When PdPtHfMg(110) surface in F-43m, No. 216 (11.4 Å film) is calculated with r²SCAN+SOC, the work function is 4.1 eV.